wurtzite aluminum nitride in P63mc, hexagonal, complex of an aluminum vacancy and oxygen on the nitrogen site (V_Al–O_N), charge +1, spin 3/2, about Cs symmetry, nucleus: Al with 4 N at 1.87 to 1.89 Å, 1.89 Å from the atom with the most spin, mean of 2 alike by DFT-HSE06 (remark: a state with opposed spins is lower; the ground state is unsure; the isotropic part lacks core polarization) -> principal ²⁷Al hyperfine coupling of smallest magnitude -9.21 MHz, principal ²⁷Al hyperfine coupling of second-largest magnitude -9.93 MHz, principal ²⁷Al hyperfine coupling of largest magnitude -10.3 MHz